At the DD-PBE0 on HSE06 geometries level, Sn-site Mn (MnSn) in rutile SnO₂ (charge 0, spin 3/2, about D2h symmetry, nucleus: O with 1 Mn at 1.96 Å and 2 Sn at 2.09 Å, 1.96 Å from the atom with the most spin, mean of 2 alike) shows an a_iso(¹⁷O) of 2.10 MHz, an axial component of the ¹⁷O hyperfine tensor, (A∥ − A_iso)/2 of 3.01 MHz, a ¹⁷O NQCC of 7.39 MHz and a Voronoi spin population of the atom of -0.014 electrons.